Simulation summary

When the reaction SiH(NMe2)3 → Si(NMe2)3* + H* (SiH(NMe2)3 = tris(dimethylamino)silane) at a full inhibitor layer of aniline (bound by aniline → C6H6N* + ½ H2; 2.7 per nm²) on bare W(110) (1.48 nm² cell, gas at 10 Pa) is calculated with transition-state theory on rev-vdW-DF2//r2SCAN+rVV10 (remark: not checked against measurements; with estimated vibrations), the log10 of net reaction events per site per second at 150 °C, disregarding competing reactions is -15.8, the log10 of net reaction events per site per second at 250 °C, disregarding competing reactions is -13.6 and the log10 of net reaction events per site per second at 350 °C, disregarding competing reactions is -12.0.
When the reaction C6H18NSi2* → CH2* + C5H16NSi2* at a full inhibitor layer of hexamethyldisilazane (bound by SiMe3(NHSiMe3) → Si2C6H18N* + ½ H2; 1.9 per nm²) on Ru(0001) (clean surface) (surface cell area 1.57 nm²) is calculated with r2SCAN+rVV10, the Bader net atomic charge of the reacting Si at the saddle point is 2.74 e, the Bader net atomic charge of the reacting C at the saddle point is -0.95 e and the Bader net atomic charge of the reacting N at the saddle point is -1.87 e.
We ran r2SCAN+rVV10 on the reaction HfCl4 → HfCl3* + Cl* at a full inhibitor layer of aniline (bound by aniline → C6H6N* + H*; 1.7 per nm²) on clean RuO2(110) surface (surface cell area 1.18 nm²) (remark: an unconfirmed saddle; r2SCAN+rVV10's magnetism here may be an artefact; the inhibitors move aside, over an unknown barrier) and found that its reacting Hf-Cl distance at the transition state is 2.93 Å and its reacting Cl-Ru distance at the transition state is 2.51 Å.
We ran transition-state theory on r2SCAN+rVV10 on the reaction Mo(PhEt)2 → Mo(PhEt)* + PhEt* (Mo(PhEt)2 = bis(ethylbenzene)molybdenum) at a full inhibitor layer of butylphosphonic acid (bound by BuPO3H2 → PC4H10O3* + ½ H2; 5.9 per nm²), less one molecule per cell, on bare Mo(110) (1.54 nm² cell, gas at 10 Pa) (remark: not checked against measurements; a structure isn't fully relaxed; a surface atom is drawn up, over an unknown barrier; from a constrained structure, not a true saddle; its electronic state is in doubt; the inhibitors move aside, over an unknown barrier; the reference layer relaxed to a lower form; with estimated vibrations) and found that its log10 of the forward rate constant from the adsorbed state (s⁻¹) at 250 °C is -69.5.
We ran r2SCAN+rVV10 on the reaction [CH3O3S]* + Ru(tmm)(CO)3 → [CH3O3S]Ru(tmm)(CO)2* + CO (Ru(tmm)(CO)3 = tricarbonyl(trimethylenemethane)ruthenium) at a full inhibitor layer of methanesulfonic acid (bound by MeSO3H → CH3SO3* + ½ H2; 5.6 per nm²), less one molecule per cell, on bare TiN(100) (1.78 nm² cell) (remark: not checked against measurements) and found that its reaction energy from the separated reactants to the separated products is 0.98 eV.
We ran transition-state theory on optB88-vdW//r2SCAN+rVV10 on the reaction C2H5O* + H2O → EtOH + OH* at a full inhibitor layer of ethanol (bound by EtOH + OH* → C2H5O* + H2O; 4.7 per nm²) on amorphous Ta2O5 with 4.7 OH/nm² (surface cell area 1.27 nm², p = 10 Pa) (remark: r2SCAN+rVV10 missed its lab check on layers' densities and losses; one patch of a glass that a learned potential made; the loss may only thin the layer; the slab has a lower form) and found that its log10 of net reaction events per site per second at 150 °C, disregarding competing reactions is 0.7, its log10 of net reaction events per site per second at 250 °C, disregarding competing reactions is 0.9, its log10 of net reaction events per site per second at 350 °C, disregarding competing reactions is 0.9 and its log10 of net reaction events per site per second at 450 °C, disregarding competing reactions is 0.9.
We ran ωB97M-V//r2SCAN+rVV10 on the reaction Mo(CO)6 → Mo(CO)5* + CO on monoclinic HfO2(-111) chlorinated to 2.3 Cl/nm² at terminal sites and 6.9 Cl/nm² at bridging sites (surface cell area 1.31 nm²) (remark: not checked against measurements; includes the strain of a crowded layer) and found that its adsorbed-product state energy with respect to the isolated reactants is 0.36 eV, its reaction energy from the separated reactants to the separated products is 0.54 eV and its desorption energy E_des of the gas-phase product is 0.18 eV.
We ran transition-state theory on HSE06-D3(BJ)//r2SCAN+rVV10 on the reaction N-H* + Hf(NMe2)4 → N-Hf(NMe2)3* + HNMe2 (Hf(NMe2)4 = tetrakis(dimethylamido)hafnium) at a full inhibitor layer of pinacolborane (bound by HBpin + H* → BC6H12O2* + H2; 1.7 per nm²), less one molecule per cell, on amorphous Si3N4 with 4.3 NH2 and 4.3 NH per nm² (1.16 nm² cell, gas at 10 Pa) (remark: not checked against measurements; crowded by its periodic images; its edge-sharing tetrahedra may be unusually reactive; one patch of a glass that a learned potential made; the slab has a lower form; with estimated vibrations) and found that its Arrhenius activation energy at 250 °C, relative to the adsorbed state is 0.23 eV and its log10 of the forward rate constant from the adsorbed state (s⁻¹) at 250 °C is 10.9.
When the reaction O-H* + Hf(NEtMe)4 → O-Hf(NEtMe)3* + HNEtMe (Hf(NEtMe)4 = tetrakis(ethylmethylamido)hafnium) on Si(100)-(2×1) with one Si–OH and one Si–H per dimer and all Si–OH sites along the same edge of the row (surface cell area 1.18 nm², p = 10 Pa) is calculated with transition-state theory on ωB97M-V//r2SCAN+rVV10 (remark: not checked against measurements; an upper limit), the −kB d ln k_des/d(1/T) of the gaseous product at 250 °C is 0.90 eV and the log10 k_des (k_des in s⁻¹) for the gaseous product at 250 °C is 10.7.
When the reaction C4H9S* → C4H8 + SH* at a full inhibitor layer of butanethiol (bound by BuSH → C4H9S* + H*; 3.6 per nm²) on bare CoSi2(111), ending in a Si-Co-Si trilayer (1.10 nm² cell) is calculated with optB88-vdW//r2SCAN+rVV10 (remark: r2SCAN+rVV10 missed its lab check on layers' densities and losses), the reaction energy ΔE, products in the adsorbed state is 0.36 eV, the reaction energy with products at infinite separation is 1.44 eV and the desorption energy E_des of the gas-phase product is 1.08 eV.
We ran r2SCAN+rVV10 on trihydrido(trimethylamine)aluminium adsorbed on a full inhibitor layer of aniline (bound by aniline → C6H6N* + ½ H2; 5.4 per nm²) on Cu(111) (clean surface) (surface cell area 1.48 nm²) and found that its min. d(H···H) between adsorbate and inhibitor is 2.32 Å, its Δz of the precursor's Al from the undisturbed layer's top heavy atom, positive above it is 3.7 Å and its net Bader charge of the adsorbed molecule is 0.01 e.
When the initial uptake of MoOCl4 with no inhibitor on Ru(0001) with 1 ML H in fcc hollow sites versus amorphous SiO2 with 4.1 OH per nm² (precursor partial pressure 10 Pa) is calculated with transition-state theory on optB88-vdW//r2SCAN+rVV10 (no better than guessing on published processes) (remark: r2SCAN+rVV10 missed its lab check on sticking probabilities; first steps on ideal surfaces, not a film's selectivity; one patch of a glass that a learned potential made; the limits are for a further step that takes 1 s or no time; the slab has a lower form; this approach missed its lab check on selectivity; uptake on H-covered Ru may be too low), the lower bound on log10 of the H/Ru-to-SiO2 uptake rate ratio (250 °C) is -13.5, the lower bound on log10 of the H/Ru-to-SiO2 uptake rate ratio (400 °C) is -13.0, the lower bound on log10 of the H/Ru-to-SiO2 uptake rate ratio (550 °C) is -12.6, the upper limit of log10 of the uptake rate on H-precovered Ru divided by that on SiO2 at 250 °C is -2.4, the upper limit of log10 of the uptake rate on H-precovered Ru divided by that on SiO2 at 400 °C is -1.7 and the upper limit of log10 of the uptake rate on H-precovered Ru divided by that on SiO2 at 550 °C is -1.1.
We ran HSE06-D3(BJ)//r2SCAN+rVV10 on H2 adsorbed on amorphous WO3 with 4.1 OH per nm² (a model of tungsten's native oxide), carrying the product of MoF6 → MoF5* + F* (surface cell area 1.46 nm²) (remark: not checked against measurements; one patch of a glass that a learned potential made; the precursor's own reaction is doubtful) and found that its E_ads of the molecule (negative = bound) is -0.13 eV.
We ran transition-state theory on rev-vdW-DF2//r2SCAN+rVV10 on the reaction C6H9* + H2O → hexyne + OH* at a full inhibitor layer of 3-hexyne (bound by hexyne → C6H9* + ½ H2; 3.4 per nm²) on Co(0001) (clean surface) (surface cell area 1.47 nm², p = 10 Pa) (remark: r2SCAN+rVV10 missed its lab check on layers' densities and losses; a higher saddle may lie on the way; the loss may only thin the layer) and found that its log10 of net reaction events per site per second at 150 °C, disregarding competing reactions is -8.0, its log10 of net reaction events per site per second at 250 °C, disregarding competing reactions is -6.3, its log10 of net reaction events per site per second at 350 °C, disregarding competing reactions is -5.1 and its log10 of net reaction events per site per second at 450 °C, disregarding competing reactions is -4.2.
When tetrakis(dimethylamido)hafnium adsorbed on a full inhibitor layer of acetic acid (bound by AcOH → C2H3O2* + ½ H2; 7.2 per nm²), less one molecule per cell, on bare Pt(111) (1.67 nm² cell) is calculated with optB88-vdW//r2SCAN+rVV10 (remark: not checked against measurements; the inhibitors move aside, over an unknown barrier), the E_ads of the molecule (negative = bound) is -1.54 eV.
When the reaction O-H* + MoCl5 → O-MoCl4* + HCl at a full inhibitor layer of aniline (bound by aniline + OH* → C6H6N* + H2O; 3.3 per nm²), less one molecule per cell, on hydroxyl-covered hexagonal La2O3(0001) (OH coverage 10.0 nm⁻²) (surface cell area 1.20 nm²) is calculated with optB88-vdW//r2SCAN+rVV10 (remark: not checked against measurements; from a constrained structure, not a true saddle; the slab has a lower form; the surface has many forms, and lower ones may exist; the true top may be higher), the apparent activation energy relative to the separated reactants is -1.85 eV and the change in transition-state energy due to the inhibitor (inhibited − uninhibited, most favorable site on each) is 1.63 eV.
When the reaction O-[C3H9Si]* + NiCp2 → O-Ni(C5H5)* + [C3H9Si]C5H5 (NiCp2 = bis(cyclopentadienyl)nickel) at a full inhibitor layer of (dimethylamino)trimethylsilane (bound by SiMe3(NMe2) + H* → SiC3H9* + C2H7N; 2.8 per nm²), less one molecule per cell, on amorphous SiO2 with 4.1 OH/nm² (surface cell area 1.45 nm², p = 10 Pa) is calculated with transition-state theory on optB88-vdW//r2SCAN+rVV10 (remark: not checked against measurements; a higher saddle may lie on the way; an unconfirmed saddle; one patch of a glass that a learned potential made; the slab has a lower form; with estimated vibrations), the log10 of the forward rate constant from the adsorbed state (s⁻¹) at 250 °C is -20.5.
When the reaction O-H* + MoO2Cl2 → O-MoO2Cl* + HCl at a full inhibitor layer of octylphosphonic acid (bound by OctPO3H2 → OctPO3H2*; 4.5 per nm²) on amorphous Al2O3 with 7.2 OH/nm² (surface cell area 1.11 nm²) is calculated with ωB97M-V//r2SCAN+rVV10 (remark: not checked against measurements; one patch of a glass that a learned potential made; the reference layer relaxed to a lower form; the slab has a lower form), the reaction energy from the separated reactants to the separated products is 1.82 eV.
We ran transition-state theory on rev-vdW-DF2//r2SCAN+rVV10 on trichloro(cyclopentadienyl)hafnium adsorbed on bare cubic TaN(100), distorted (surface cell area 1.54 nm²) (remark: not checked against measurements; a structure isn't fully relaxed; its electronic state is in doubt; the ideal slab's distortion is peculiar to this cell) and found that its Arrhenius activation energy of molecular desorption at 250 °C is 3.03 eV, its log10 of the molecular desorption rate constant in s⁻¹ at 150 °C is -16.7, its log10 of the molecular desorption rate constant in s⁻¹ at 250 °C is -9.8, its log10 of the molecular desorption rate constant in s⁻¹ at 350 °C is -5.1 and its log10 of the molecular desorption rate constant in s⁻¹ at 450 °C is -1.7.
When Mo(CO)6 adsorbed on bare W-terminated (0001) WC (surface cell area 0.88 nm²) is calculated with transition-state theory on rev-vdW-DF2//r2SCAN+rVV10 (remark: not checked against measurements), the Arrhenius activation energy of molecular desorption at 250 °C is 4.67 eV, the log10 of the molecular desorption rate constant in s⁻¹ at 150 °C is -34.6, the log10 of the molecular desorption rate constant in s⁻¹ at 250 °C is -24.0, the log10 of the molecular desorption rate constant in s⁻¹ at 350 °C is -16.8 and the log10 of the molecular desorption rate constant in s⁻¹ at 450 °C is -11.6.
We ran r2SCAN+rVV10 on HfCl4 adsorbed on Si0.5Ge0.5(100) with OH on each dimer's Si and H on its Ge, on alternate sides of the row (surface cell area 1.22 nm²) (remark: one random arrangement of the alloy) and found that its supercell dipole moment change due to adsorption, positive when the positive end points to the vacuum is -0.53 e Å, its shift in the adsorption energy due to zero-point vibrations is 0.03 eV and its harmonic adsorption entropy at 250 °C and 1 bar is -177 J/(mol K).